Computed values

| formula | system | theory | remark | result |
|---|---|---|---|---|
| rhombohedral BaTiO$_{3}$ | Pt in an interstitial position | HSE06 | a lower state may be missing; this method missed its lab check on levels | emission width at 300 K (electron capture at charge +3) 0.63 eV |
| gaseous CF3COMe | name: 1,1,1-trifluoroacetone | binary-encounter-Bethe (BEB) theory on G0W0 levels//ωB97X-D3(BJ) | not checked against measurements | electron-impact ionization rate coefficient (Maxwellian electrons, kT = 2 eV) 5.6e-17 m³/s; electron-impact ionization rate coefficient (Maxwellian electrons, kT = 3 eV) 6.9e-16 m³/s; electron-impact ionization rate coefficient (Maxwellian electrons, kT = 5 eV) 6.6e-15 m³/s; electron-impact ionization rate coefficient (Maxwellian electrons, kT = 10 eV) 4.8e-14 m³/s |